First-principles data

PBEsol gives a (110)-cut slab of YScN2 (t_film ≈ 10 Å, surface ∥ parent {100}_cubic) an electron affinity (EA) of 3.15 eV.

PBEsol predicts that a (001) slab of galena (PbS) (t_film = 15.0 Å) has an electron affinity (EA) of 3.63 eV. As measured, PbS (Fm-3m) has an electron affinity of 4.6 eV (300 K).

PBE gives the monoclinic CuGaSeTe(010) surface in Cc, #9 (t_film = 12.5 Å) an electron affinity (EA) of 4.15 eV.

HSE06+D3(BJ) gives the tetragonal Bi2O2Se(101) surface in I4/mmm, #139 (t_film = 3.7 Å) an electron affinity (EA) of 3.18 eV.

r2SCAN+D3(BJ) predicts that a 2D sheet of rhombohedral MoSeTe in R3m, #160 (3 layers thick) (remark: doubtful) has an electron affinity (EA) of 5.53 eV.

r2SCAN+D3(BJ) predicts that a 2D sheet of trigonal InGaSe2 in P3m1, #156 (2 layers thick) has an electron affinity (EA) of 4.52 eV.

PBE+D3(BJ) gives a 2D sheet of monoclinic In3TeSeS in Cm, #8 (2 layers thick) (remark: doubtful) an electron affinity (EA) of 4.39 eV.

PBE gives the orthorhombic Ta2O5(010) surface in Pmmn, #59 (t_film = 19.7 Å) an electron affinity (EA) of 4.53 eV. In experiments on Ta2O5 (phase not stated), the electron affinity is 3.3 eV.

PBE gives the (11-20) surface of YAlN2 in P3m1 (3.4 Å film) an electron affinity (EA) of 1.91 eV.

PBEsol gives a (0001)-cut slab of Ga13C2 (about 12 Å thick, with aluminum in place of the outermost gallium) an electron affinity (EA) of 3.42 eV.

HSE06@PBE predicts that the orthorhombic LiSi2N3(110) surface in Cmc21, #36 (t_film = 4.6 Å) has an electron affinity (EA) of 1.56 eV.

rev-vdW-DF2 gives a 2D sheet of tetragonal SnGeS4 in I41/a, #88 (1-layer-thick film) an electron affinity (EA) of 4.52 eV.

HSE06@PBE gives the (100) surface of In3P2As in I-4m2 (4.3 Å film) an electron affinity (EA) of 3.32 eV.

LDA predicts that a 2D sheet of BiSc3Se2Te4 (remark: doubtful) has an electron affinity (EA) of 5.29 eV.

SCAN gives the orthorhombic Ga3P2As(010) surface in Imm2, #44 (t_film = 11.8 Å) an electron affinity (EA) of 4.16 eV.

HSE06@PBE predicts that the monoclinic Si(001) surface in C2/m, #12 (hydrogen-terminated film, 7.9 Å thick) has an electron affinity (EA) of 3.64 eV.